| crystal | symmetry | theory | Neel temperature without 4f moments [K] | mean field temperature without 4f moments [K] | Curie Weiss temperature without 4f moments [K] | magnon bandwidth [meV] | fastest magnon speed [km/s] | slowest magnon speed [km/s] |
|---|---|---|---|---|---|---|---|---|
| Tm2Cu2O5 | Pna2_1 | r²SCAN+U | 24 | 61 | 56 | 60 | 2.4 | 0.80 |